First-principles data

Compound & System & Functional & Remark & Result \\
\hline
reaction MoH2Cp2* + O* → MoH2(Cp)* + cyclo[CH(O)CHCHCHCH]* on Mo(110) precovered with 6.8 O per nm² & supercell area of 1.75 nm² & harmonic transition-state theory on RPBE//rev-vdW-DF2 & an adsorbate's ring lies on the surface, and has nearly left its metal; the barrier may be far too high, as the path may not begin at the reactant's lowest pose; the barrier may be too low, as DFT didn't follow the whole path; DFT didn't follow the whole path; may be too fast, as any rise to the separated fragments isn't counted & log10 of the forward rate constant in s⁻¹ (200 °C, per site at unit coverages) -6.2; log10 of the forward rate constant in s⁻¹ (300 °C, per site at unit coverages) -2.9; log10 of the forward rate constant in s⁻¹ (400 °C, per site at unit coverages) -0.6 \\
the reaction NH3* → NH2* + H* on Rh(111) precovered with 1.3 hfac per nm² & 1.57 nm² cell, hfac: hexafluoroacetylacetonate & harmonic transition-state theory on optB88-vdW//rev-vdW-DF2 & the same calculation in rev-vdW-DF2 missed its lab check on clean surfaces' barriers & log10 of the forward rate constant in s⁻¹ (200 °C) -4.3; log10 of the forward rate constant in s⁻¹ (300 °C) -1.3; log10 of the forward rate constant in s⁻¹ (400 °C) 0.9; log10 of the backward rate constant in s⁻¹ (300 °C, per site at unit coverages) 2.3 \\
reaction Ir(Me-amd)(CO)2* + O* → Ir(CH3NC(CH3)NCH2)(CO)2* + OH* on Ir(111) precovered with 7.4 O per nm² & 1.61 nm² cell, Me-amd: N,N'-dimethylacetamidinate & harmonic transition-state theory on r²SCAN+rVV10//rev-vdW-DF2 & the same calculation in rev-vdW-DF2 missed its lab check on clean surfaces' barriers; may be too fast, as any rise to the separated fragments isn't counted & log10 of the forward rate constant in s⁻¹ (200 °C, per site at unit coverages) 3.5; log10 of the forward rate constant in s⁻¹ (300 °C, per site at unit coverages) 5.5; log10 of the forward rate constant in s⁻¹ (400 °C, per site at unit coverages) 6.9 \\
reaction Al(EtCp)I* → AlI* + (EtCp)* on Al-terminated NiAl(100) & - & harmonic transition-state theory on rev-vdW-DF2 & this method missed its lab check on barriers; an adsorbate's ring lies on the surface, and has nearly left its metal; the barrier may be far too high, as the path may not begin at the reactant's lowest pose & log10 of the forward rate constant in s⁻¹ (200 °C) 8.1; log10 of the forward rate constant in s⁻¹ (300 °C) 9.2; log10 of the forward rate constant in s⁻¹ (400 °C) 10.0 \\